DFT results

LDA gives neutral interstitial N in CsCdN3O6 (space group R3) (33-atom supercell) a total spin moment ms of the cell of 1 μ_B and a maximum local spin moment of 0.280 μ_B.
HISS predicts that a neutral Zn vacancy defect in ZnPVO5 (space group C2/c) (32-atom supercell) (remark: doubtful) has a calculated largest energy gap near the Fermi level of 1.220 eV.
HSE06 predicts that CaCoNiGe2 (space group I-4m2) has a DOS within ~0.2 eV of EF of 0.387 states/eV per atom, a spin polarisation in the vicinity of the Fermi level of -1.74 % and a maximum local spin moment of 1.699 μ_B.
LDA gives a (110)-oriented Ag7Cu3 surface (space group P4mm) (4.0 Å slab) a WF of 4.8 eV.
LDA predicts that Ag substituting for Au (3-fold site) in Y3Au4Si4 (space group Immm) (25% Ag) has a DOS within ~0.4 eV of EF of 0.401 states/eV per atom.
HSE06 gives chalcopyrite MgSnAs2 an arithmetic mean of the Voigt and Reuss shear moduli of 25.67 GPa, a modulus of elasticity (Hill average) of 66.46 GPa, a second-order elastic constant C11 of 76.47 GPa, a second-order elastic constant C12 of 42.00 GPa, a second-order elastic constant C13 of 43.53 GPa and a second-order elastic constant C33 of 74.86 GPa.
optB86b-vdW predicts that a (100)-oriented SrAgZn2In surface (space group Imm2) (8.6 Å slab) has a WF of 3.6 eV.
r²SCAN+rVV10 gives a neutral interstitial H atom in BaNi4Ga6 (space group P-6m2) (relative to the pure elements, supercell of 33 atoms) (remark: doubtful: a label or description may not fit the structure that was computed) a defect formation enthalpy ΔHf of 0.0 eV.
r²SCAN gives HfFe2Al (space group Immm) a calculated VBM–CBM gap of 0.0 eV.
BEEF-vdW gives a 2D sheet of Fe2NiTe2 (space group Ibam) (1-layer-thick film) a WF of 4.4 eV.
PBEsol predicts that a 2D sheet of Mo2SeTe3 (remark: doubtful) has a WF of 4.4 eV.
r²SCAN predicts that BaAgSn6 (space group P4/mmm) has a cell length a of 4.885 Å, a c lattice constant of 10.22 Å, a theoretical density of 6.518 g/cm3, an average nearest-neighbor distance ⟨dNN⟩ of 3.101 Å and an average distance from Ba to its 16 nearest neighbors of 3.991 Å.